Computed values

AlB2N2P in Imm2 by LDA+SOC -> calculated bandgap 0.00 eV
CdZnCo2La2 in P-3m1, lattice fixed to that of La2Pd2ZnCd by HSE06 hybrid DFT -> calculated bandgap 0.00 eV
La3CuPbSe7 in P63 by r²SCANh -> calculated bandgap 1.15 eV
AlGa3N3P in R3m, -1.5% (0001) biaxial strain by B3PW91 -> calculated bandgap 1.24 eV
CoWSi in F-43m by DFT-LDA -> calculated bandgap 0.00 eV
BeTe in F-43m by M08-SO -> calculated bandgap 4.29 eV; vs lab value: band gap 2.8 eV (indirect)
Zr3O in R-3c, +0.75% uniaxial strain parallel to [11-20] by DFT-LDA -> calculated bandgap 0.00 eV
W3NbSe7Te in P3m1 by HSE12 -> calculated bandgap 0.00 eV
ScSbS in P4/nmm, +3% uniaxial strain parallel to [001] by HSE12 -> calculated bandgap 0.00 eV
SrSi2-type BaSi2, +1.2% (001) biaxial strain by GW (G₀W₀@r²SCAN) (remark: doubtful) -> calculated bandgap 0.32 eV; vs lab value: unstrained BaSi2 (orthorhombic BaSi2 type, Pnma): band gap 1.3 eV (300 K, indirect)
ZnPbSe2 in R-3m, 1.5 GPa by optB88-vdW -> calculated bandgap 0.00 eV
YAlCO in P63mc by r2SCAN meta-GGA -> calculated bandgap 1.68 eV
RhScBaO6 in P312 by revTPSS -> calculated bandgap 0.00 eV
K2CaHfSe4 in P2/m by HSEsol -> calculated bandgap 1.67 eV
Zr2SiC in P63/mmc by vdW-DF3-opt1 -> calculated bandgap 0.00 eV
Sn2TeO5 in P-421c by DFT (PBEsol) -> calculated bandgap 0.83 eV
Ga4NPAs2 in P-4m2 by N12-SX -> calculated bandgap 0.90 eV
NbAlSr2O6 in Fm-3m by HISS -> calculated bandgap 5.44 eV
C2H4Sb4 in Cc by HSE06+D3(BJ) -> calculated bandgap 1.29 eV
BiInSe2 in R3m, +0.5% uniaxial strain parallel to [1-100] by rVV10 -> calculated bandgap 0.30 eV
VZr3C2P2 in P-3m1 by HSE06 hybrid DFT -> calculated bandgap 0.00 eV
Ca2GeS3 in C2/c by HSE06 hybrid DFT -> calculated bandgap 2.91 eV
Sb2AuTe4 in P3m1 by HSE06 hybrid DFT -> calculated bandgap 0.00 eV
Pb4CdS5 in I4/mmm, -2% uniaxial strain parallel to [100] by GW (G₀W₀@HSE06) -> calculated bandgap 1.20 eV
C10H6Cl2N2O4 in P-1 by HSE06+D3(BJ) -> calculated bandgap 2.42 eV
C8H6N2O2Te4 in P-1, -3% (010) biaxial strain by rVV10 -> calculated bandgap 0.00 eV
Sc2InSbO6 in R3, on the lattice of Sc2BiSbO6 by DFT (PBEsol) -> calculated bandgap 1.68 eV
PdZnLa4N4 in Cmmm by DFT-LDA -> calculated bandgap 0.00 eV
C6H4BrNO in P21 by rVV10 -> calculated bandgap 0.60 eV
Ru5CrSi4 in P4/mmm by HSE06 hybrid DFT (remark: not the ground state) -> calculated bandgap 0.00 eV
ordered TiSe1.5Te0.5 in R3m by optB88-vdW -> calculated bandgap 0.00 eV
Sc6S2Se2Te5 in C2/m by HSE06+D3(BJ) -> calculated bandgap 1.16 eV